Computed values

DFT-PBE gives ordered WS₀.₂₅Se₁.₇₅ (No. 156) (ε_[11̄00] = +2.4%, uniaxial) a calculated smallest direct gap of 0.982 eV.
MACE-MPA-0 (machine-learned potential) predicts that AlBN₂ (No. 187) (remark: doubtful: it includes the strain energy of another functional's geometry) has a formation energy of -0.4 eV/atom.
AM05 gives Ta₂GaC MAX phase a volume of 14 Å³/atom.
PET-OMAD-S (machine-learned potential) predicts that Hf₃Cu₄As₂ (No. 189) (remark: without LO-TO splitting) has a highest zone-center phonon of 239 cm-1.